DFT results

1. K2Se3 in Cmc2_1: r²SCAN+rVV10 formation enthalpy -0.96 eV per atom
2. Co2Ni3Se8Zn3 in P-4: r²SCAN formation enthalpy -0.44 eV per atom